Calculated properties

## SiO2 on the polar planes of SiC (4H polytype), O atom (bonded to 1 Si at 1.60 Å and 1 Sb at 2.01 Å with an angle of 112°; bonded to the added Sb; 2.9 Å into the amorphous SiO2 from the interface at the Si face (0001) of 4H-SiC) at a Si dangling bond (backed by three O) with Sb in place of the Si (charge 0; 4.8 Å into the amorphous SiO2 from the interface at the Si face (0001) of 4H-SiC) in a stack
r2SCAN ΔSCF on HSE06 geometries results
remark: atoms' shifts narrowly missed their lab check; one small model of the interface
O 1s chemical shift from the average binding energy in the bulk-like region of the amorphous SiO2 in the absence of the defect: -1.20 eV

## Mo(110)–monoclinic HfO2(010)–Mo(110) junction with O added at an areal density of 5.6 nm⁻², O atom (bonded to 3 Hf at 2.06 to 2.17 Å and 1 Mg at 2.28 Å; bonded to the added Mg; 4.4 Å into the monoclinic HfO2(010) from the electrode's outer plane) at Mg on Hf's site (3.2 Å into the monoclinic HfO2(010) from the electrode's outer plane) in a stack
r2SCAN ΔSCF results
remark: atoms' shifts narrowly missed their lab check; one small model of the interface; the shift's zero is unsure by a few tenths of an eV
ΔBE(O 1s) vs. the defect-free m-HfO2(010) mean at 3–5.5 Å from the metal: -0.36 eV

## amorphous Al2O3 on amorphous SiO2, O atom (bonded to 2 Si at 1.73 to 1.77 Å and 1 Al at 1.81 Å; 3.3 Å from the defect's centre; 1.4 Å into the amorphous SiO2 from the interface) at an O vacancy with added H (charge +3; 0.6 Å into the amorphous Al2O3 from the interface) in a stack
r2SCAN ΔSCF on HSE06 geometries results
remark: atoms' shifts narrowly missed their lab check; one small model of the interface; includes a wider rearrangement of the stack; atoms move off their sites; the passivant doesn't stay bonded at the defect
O 1s core-level shift relative to the same atom in the defect-free structure: 3.79 eV

## amorphous HfO2 on amorphous SiO2, O atom (bonded to 1 Si at 1.63 Å and 2 Hf at 2.15 to 2.17 Å; 4.7 Å from the defect's centre; 0.2 Å into the amorphous SiO2 from the interface) at an O vacancy with added 2 F (charge 0; 0.8 Å into the amorphous HfO2 from the interface) in a stack
PBEsol ΔSCF on HSE06 geometries results
remark: atoms' shifts narrowly missed their lab check; one small model of the interface; includes a wider rearrangement of the stack; includes this model's interface dipole
O 1s chemical shift from the average binding energy in the bulk-like region of the amorphous HfO2 in the absence of the defect: 0.99 eV
initial-state contribution to the O 1s core-level shift relative to the mean line position inside defect-free amorphous HfO2: 0.30 eV
screening contribution to the O 1s binding-energy shift with respect to the average inside the a-HfO2 without the defect: 0.69 eV